DFT results

According to EAM (force field), CoPt2Ni (Cm) (-1.5% uniaxial strain along [100]) has a total energy per atom referenced to zero strain of 1.734 meV per atom and a uniaxial stress (tension positive) of -2.915 GPa.
At the PBE+D3(BJ) level, AlGaAsSb (P3m1, No. 156) (+1.6% (0001) biaxial strain) shows a total energy per atom referenced to zero strain of 5.599 meV per atom and an average in-plane normal stress (+ tensile, − compressive) of 2.130 GPa.
According to PBEsol, In2Sc5N7 (Immm, No. 71) (uniaxial [100] strain of -2.4%, laterally clamped) has a total energy per atom referenced to zero strain of 9.254 meV per atom and a uniaxial stress (tension positive) of -10.58 GPa.
According to r2SCAN, ScAlO3 (Cm) (-2.4% uniaxial strain along [100]) has a total energy per atom referenced to zero strain of 2.945 meV per atom and a uniaxial stress (tension positive) of -3.570 GPa.
According to PBE, LaAlGe (I41md) (-0.75% uniaxial strain along [110]) has a total energy per atom referenced to zero strain of 0.505 meV per atom and a uniaxial stress (tension positive) of -0.961 GPa.
At the PET-OMAD-S+D3(BJ) (machine-learned potential) level, Se (P3121) (-2.25% biaxial strain in the (0001) plane, other dimensions held) shows a total energy per atom referenced to zero strain of 6.225 meV per atom and an average in-plane normal stress (+ tensile, − compressive) of -2.190 GPa.
According to PBEsol+U, InCu2ScO4 (C2/m, No. 12) (+1% (010) biaxial strain) has a total energy per atom referenced to zero strain of 2.333 meV per atom and an average in-plane normal stress (+ tensile, − compressive) of 2.798 GPa.
According to PET-OMat-S (machine-learned potential), Ni9PtFeMn (P4mm, No. 99) ([110]–[001] shear strain: +1.2%) has a total energy per atom referenced to zero strain of 0.622 meV per atom and a shear stress of 1.459 GPa.
At the PET-OMat-S (machine-learned potential) level, ordered In0.8Al0.2P (R3m, No. 160) (-2.4% (10-10) biaxial strain) shows a total energy per atom referenced to zero strain of 11.18 meV per atom and an average in-plane normal stress (+ tensile, − compressive) of -3.041 GPa.
At the r2SCAN level, CsCu2Cl3 (Cmcm) (+4.5% biaxial strain in the (001) plane) shows a total energy per atom referenced to zero strain of 3.980 meV per atom and an average in-plane normal stress (+ tensile, − compressive) of 0.641 GPa.
According to PET-OMAD-S (machine-learned potential), ordered InBr0.5I0.5 (Cm, No. 8) (-1% (001) biaxial strain) has a total energy per atom referenced to zero strain of 0.601 meV per atom and an average in-plane normal stress (+ tensile, − compressive) of -0.286 GPa.
At the EAM (force field) level, Ni2PdCo (C2/m, No. 12) (ε_[100] = +2%, uniaxial) shows a total energy per atom referenced to zero strain of 2.703 meV per atom and a uniaxial stress (tension positive) of 3.483 GPa.
At the PBE level, Sn2InCuAg4 (Pm, No. 6) (-1% (010) biaxial strain) (remark: doubtful) shows a total energy per atom referenced to zero strain of 0.951 meV per atom.
According to SevenNet-0 (machine-learned potential), a two-dimensional structure of WTe2 (biaxial strain ε_∥ = -1%) has a total energy per atom referenced to zero strain of 1.617 meV per atom and a mean normal membrane stress (tension positive) of -0.720 N/m.
According to PBE, Sc2In2AlGaN6 (Pm) (-1% biaxial strain in the (010) plane) has a total energy per atom referenced to zero strain of 3.063 meV per atom and an average in-plane normal stress (+ tensile, − compressive) of -4.247 GPa.
According to EAM (force field), B11 CuTi (-0.75% (110) biaxial strain) has a total energy per atom referenced to zero strain of 1.106 meV per atom and an average in-plane normal stress (+ tensile, − compressive) of -1.700 GPa.
At the TPSS level, Cu2AlGaO4 (P-3m1) (-3% biaxial strain in the (0001) plane) shows a total energy per atom referenced to zero strain of 21.47 meV per atom and an average in-plane normal stress (+ tensile, − compressive) of -10.67 GPa.
According to SevenNet-0 (machine-learned potential), ZnSiN2 (R-3m) (+5.4% shear strain between [0001] and [11-20]) has a total energy per atom referenced to zero strain of -0.628 meV per atom and a shear stress of -0.167 GPa.
According to MACE-MPA-0 (machine-learned potential), Ru2SrBaO6 (Imm2, No. 44) (+0.8% (001) biaxial strain) has a total energy per atom referenced to zero strain of 1.207 meV per atom and an average in-plane normal stress (+ tensile, − compressive) of 1.841 GPa.
At the LDA level, ZnTe (P63mc) (+1% biaxial strain in the (0001) plane) shows a total energy per atom referenced to zero strain of 1.729 meV per atom and an average in-plane normal stress (+ tensile, − compressive) of 0.978 GPa.
At the PBE level, TiZrBa2O6 (P4/mmm, No. 123) (-2.4% (001) biaxial strain) (remark: doubtful: it includes the strain energy of another functional's geometry) shows a total energy per atom referenced to zero strain of 40.26 meV per atom.
According to SevenNet-l3i5 (machine-learned potential), Ti2NbHfO8 (Cm, No. 8) (-0.75% (001) biaxial strain) has a total energy per atom referenced to zero strain of 1.284 meV per atom and an average in-plane normal stress (+ tensile, − compressive) of -2.046 GPa.
According to LDA, InAgCl4 (C2/m, No. 12) (+0.75% (100) biaxial strain) has a total energy per atom referenced to zero strain of 0.538 meV per atom and an average in-plane normal stress (+ tensile, − compressive) of 0.495 GPa.
According to PET-OMAD-S (machine-learned potential), diamond cubic Sn (ε_[001] = +1.6%, uniaxial) has a total energy per atom referenced to zero strain of 1.029 meV per atom and a uniaxial stress (tension positive) of 0.579 GPa.